Calculated properties

r²SCAN run on ordered In0.125Al0.875N (space group Cm), at a temperature of 300 K finished: κL = 89 W/m-K, kL (no isotope scattering) = 90 W/m-K, phonon thermal conductivity for a grain size of 100 nm = 30 W/m-K, lattice thermal diffusivity = 38 mm²/s, isochoric volumetric heat capacity = 2.36 MJ/(m³ K), specific-heat-weighted anharmonic phonon linewidth in percent of frequency = 0.25
r²SCAN+rVV10 run on Mg2CdTe3 (space group Cc), at a temperature of 300 K finished: lattice thermal conductivity κL in the a direction = 4.6 W/m-K, b-axis lattice thermal conductivity = 4.3 W/m-K, lattice thermal conductivity along [001] = 4.7 W/m-K
r²SCAN run on Ho3ScO6 (space group R-3), at a temperature of 300 K finished: lattice thermal conductivity κL in the a direction = 13 W/m-K, b-axis lattice thermal conductivity = 13 W/m-K, lattice thermal conductivity along [001] = 11 W/m-K
r²SCAN+U run on delafossite AgCrO2 (space group R-3m), at 600 K finished: κL = 22 W/m-K, kL (no isotope scattering) = 22 W/m-K, phonon thermal conductivity for a grain size of 100 nm = 16 W/m-K, lattice thermal diffusivity = 6.8 mm²/s, isochoric volumetric heat capacity = 3.20 MJ/(m³ K), specific-heat-weighted anharmonic phonon linewidth in percent of frequency = 1.6
r²SCAN+rVV10 run on Te4O9 (space group R-3), at a temperature of 300 K finished: κL = 2.9 W/m-K, kL (no isotope scattering) = 2.9 W/m-K, phonon thermal conductivity for a grain size of 100 nm = 2.1 W/m-K, lattice thermal diffusivity = 1.3 mm²/s, isochoric volumetric heat capacity = 2.26 MJ/(m³ K), specific-heat-weighted anharmonic phonon linewidth in percent of frequency = 1.9
r²SCAN+rVV10 run on ZnWO4 (space group C2/c), at a temperature of 600 K finished: κL = 3.0 W/m-K, kL (no isotope scattering) = 3.0 W/m-K, phonon thermal conductivity for a grain size of 100 nm = 2.5 W/m-K, lattice thermal diffusivity = 0.94 mm²/s, isochoric volumetric heat capacity = 3.20 MJ/(m³ K), specific-heat-weighted anharmonic phonon linewidth in percent of frequency = 5.6
r²SCAN run on ZnSiP (space group C2/m), at 600 K finished: κL = 5.9 W/m-K, kL (no isotope scattering) = 6.0 W/m-K, phonon thermal conductivity for a grain size of 100 nm = 4.8 W/m-K, lattice thermal diffusivity = 2.8 mm²/s, isochoric volumetric heat capacity = 2.09 MJ/(m³ K), specific-heat-weighted anharmonic phonon linewidth in percent of frequency = 2.8
r²SCAN run on Ca7CuPt2O12 (space group C2), at 300 K finished: κL = 2.9 W/m-K, kL (no isotope scattering) = 2.9 W/m-K, phonon thermal conductivity for a grain size of 100 nm = 2.4 W/m-K, lattice thermal diffusivity = 1.1 mm²/s, isochoric volumetric heat capacity = 2.67 MJ/(m³ K), specific-heat-weighted anharmonic phonon linewidth in percent of frequency = 2.6
r²SCAN+U run on MgNiMn3O8 (space group R-3m), at 600 K finished: lattice thermal conductivity κL in the a direction = 10 W/m-K, b-axis lattice thermal conductivity = 10 W/m-K, lattice thermal conductivity along [001] = 4.5 W/m-K
r²SCAN run on CuMnGaSe3 (space group Cm), at 300 K finished: κL = 5.5 W/m-K, kL (no isotope scattering) = 5.5 W/m-K, phonon thermal conductivity for a grain size of 100 nm = 2.8 W/m-K, lattice thermal diffusivity = 3.2 mm²/s, isochoric volumetric heat capacity = 1.72 MJ/(m³ K), specific-heat-weighted anharmonic phonon linewidth in percent of frequency = 2.2
r²SCAN+U run on ZnNi4O5 (space group C2/m), at 300 K finished: lattice thermal conductivity κL in the a direction = 19 W/m-K, b-axis lattice thermal conductivity = 23 W/m-K, lattice thermal conductivity along [001] = 19 W/m-K
r²SCAN+rVV10 run on IrBr3 (space group C2/m), at a temperature of 600 K finished: lattice thermal conductivity κL in the a direction = 4.3 W/m-K, b-axis lattice thermal conductivity = 4.2 W/m-K, lattice thermal conductivity along [001] = 0.91 W/m-K
r²SCAN run on MgV4S8 (space group F-43m), at a temperature of 600 K finished: κL = 4.5 W/m-K, kL (no isotope scattering) = 4.5 W/m-K, phonon thermal conductivity for a grain size of 100 nm = 2.9 W/m-K, lattice thermal diffusivity = 2.1 mm²/s, isochoric volumetric heat capacity = 2.17 MJ/(m³ K), specific-heat-weighted anharmonic phonon linewidth in percent of frequency = 2.3
r²SCAN run on MgRh2SnO6 (space group R3), at a temperature of 300 K finished: κL = 26 W/m-K, kL (no isotope scattering) = 27 W/m-K, phonon thermal conductivity for a grain size of 100 nm = 11 W/m-K, lattice thermal diffusivity = 9.3 mm²/s, isochoric volumetric heat capacity = 2.79 MJ/(m³ K), specific-heat-weighted anharmonic phonon linewidth in percent of frequency = 0.67
r²SCAN run on Lu3CuO6 (space group P-1), at 600 K finished: lattice thermal conductivity κL in the a direction = 4.2 W/m-K, b-axis lattice thermal conductivity = 3.9 W/m-K, lattice thermal conductivity along [001] = 3.3 W/m-K
r²SCAN+U run on O′3-type Na3Co2SbO6, at a temperature of 600 K finished: lattice thermal conductivity κL in the a direction = 4.2 W/m-K, b-axis lattice thermal conductivity = 3.9 W/m-K, lattice thermal conductivity along [001] = 2.8 W/m-K
r²SCAN run on CuScZrS4 (space group Imma), at a temperature of 300 K finished: κL = 5.2 W/m-K, kL (no isotope scattering) = 5.2 W/m-K, phonon thermal conductivity for a grain size of 100 nm = 2.7 W/m-K, lattice thermal diffusivity = 2.8 mm²/s, isochoric volumetric heat capacity = 1.85 MJ/(m³ K), specific-heat-weighted anharmonic phonon linewidth in percent of frequency = 2.5
r²SCAN+rVV10 run on beta-K2Hg3Ge2S8, at a temperature of 300 K finished: κL = 0.82 W/m-K, kL (no isotope scattering) = 0.82 W/m-K, phonon thermal conductivity for a grain size of 100 nm = 0.65 W/m-K, lattice thermal diffusivity = 0.55 mm²/s, isochoric volumetric heat capacity = 1.48 MJ/(m³ K), specific-heat-weighted anharmonic phonon linewidth in percent of frequency = 3.4
r²SCAN run on BaPbGeO4 (space group P2_12_12_1), at a temperature of 300 K finished: κL = 1.3 W/m-K, kL (no isotope scattering) = 1.3 W/m-K, phonon thermal conductivity for a grain size of 100 nm = 0.98 W/m-K, lattice thermal diffusivity = 0.67 mm²/s, isochoric volumetric heat capacity = 1.93 MJ/(m³ K), specific-heat-weighted anharmonic phonon linewidth in percent of frequency = 3.4
r²SCAN run on CdBeSe2 (space group Cm), at a temperature of 300 K finished: κL = 6.6 W/m-K, kL (no isotope scattering) = 6.8 W/m-K, phonon thermal conductivity for a grain size of 100 nm = 3.2 W/m-K, lattice thermal diffusivity = 4.0 mm²/s, isochoric volumetric heat capacity = 1.66 MJ/(m³ K), specific-heat-weighted anharmonic phonon linewidth in percent of frequency = 1.1
r²SCAN+rVV10 run on BPS4 (space group I222), at 300 K finished: κL = 12 W/m-K, kL (no isotope scattering) = 12 W/m-K, phonon thermal conductivity for a grain size of 100 nm = 8.2 W/m-K, lattice thermal diffusivity = 8.0 mm²/s, isochoric volumetric heat capacity = 1.47 MJ/(m³ K), specific-heat-weighted anharmonic phonon linewidth in percent of frequency = 1.7
r²SCAN+U run on NiP2O7 (space group P2_1), at a temperature of 300 K finished: κL = 4.7 W/m-K, kL (no isotope scattering) = 4.7 W/m-K, phonon thermal conductivity for a grain size of 100 nm = 3.6 W/m-K, lattice thermal diffusivity = 2.1 mm²/s, isochoric volumetric heat capacity = 2.26 MJ/(m³ K), specific-heat-weighted anharmonic phonon linewidth in percent of frequency = 1.5
r²SCAN run on Hg2Mo2O7 (space group P-1), at a temperature of 600 K finished: lattice thermal conductivity κL in the a direction = 1.7 W/m-K, b-axis lattice thermal conductivity = 1.3 W/m-K, lattice thermal conductivity along [001] = 1.6 W/m-K
r²SCAN+U run on inverse spinel NiFe2O4 (space group Imma), at a temperature of 600 K finished: κL = 13 W/m-K, kL (no isotope scattering) = 13 W/m-K, phonon thermal conductivity for a grain size of 100 nm = 7.1 W/m-K, lattice thermal diffusivity = 3.4 mm²/s, isochoric volumetric heat capacity = 3.70 MJ/(m³ K), specific-heat-weighted anharmonic phonon linewidth in percent of frequency = 2.7
r²SCAN+U run on MnVO4 (space group Imma), at a temperature of 300 K finished: lattice thermal conductivity κL in the a direction = 18 W/m-K, b-axis lattice thermal conductivity = 15 W/m-K, lattice thermal conductivity along [001] = 4.6 W/m-K
r²SCAN run on SrMgGe (space group Pnma), at 600 K finished: κL = 1.6 W/m-K, kL (no isotope scattering) = 1.6 W/m-K, phonon thermal conductivity for a grain size of 100 nm = 1.4 W/m-K, lattice thermal diffusivity = 1.0 mm²/s, isochoric volumetric heat capacity = 1.59 MJ/(m³ K), specific-heat-weighted anharmonic phonon linewidth in percent of frequency = 3.3
r²SCAN run on ScGaS3 (space group Pnma), at a temperature of 600 K finished: lattice thermal conductivity κL in the a direction = 2.5 W/m-K, b-axis lattice thermal conductivity = 7.8 W/m-K, lattice thermal conductivity along [001] = 3.0 W/m-K
r²SCAN+rVV10 run on GeAsS (space group Pnna), at a temperature of 300 K finished: lattice thermal conductivity κL in the a direction = 7.5 W/m-K, b-axis lattice thermal conductivity = 8.0 W/m-K, lattice thermal conductivity along [001] = 0.98 W/m-K
r²SCAN run on CaZnPF (space group P4/nmm), at a temperature of 300 K finished: κL = 5.0 W/m-K, kL (no isotope scattering) = 5.0 W/m-K, phonon thermal conductivity for a grain size of 100 nm = 3.6 W/m-K, lattice thermal diffusivity = 2.2 mm²/s, isochoric volumetric heat capacity = 2.30 MJ/(m³ K), specific-heat-weighted anharmonic phonon linewidth in percent of frequency = 2.1
r²SCAN+rVV10 run on Ga2Te2S (space group Cc), at a temperature of 300 K finished: lattice thermal conductivity κL in the a direction = 1.9 W/m-K, b-axis lattice thermal conductivity = 1.7 W/m-K, lattice thermal conductivity along [001] = 2.6 W/m-K
r²SCAN+rVV10 run on BaZn2As2 (space group Fddd), at a temperature of 300 K finished: lattice thermal conductivity κL in the a direction = 2.0 W/m-K, b-axis lattice thermal conductivity = 1.9 W/m-K, lattice thermal conductivity along [001] = 1.7 W/m-K
r²SCAN run on HgAs2O6 (space group P-31m), at a temperature of 600 K finished: κL = 4.4 W/m-K, kL (no isotope scattering) = 4.4 W/m-K, phonon thermal conductivity for a grain size of 100 nm = 3.9 W/m-K, lattice thermal diffusivity = 1.3 mm²/s, isochoric volumetric heat capacity = 3.26 MJ/(m³ K), specific-heat-weighted anharmonic phonon linewidth in percent of frequency = 2.5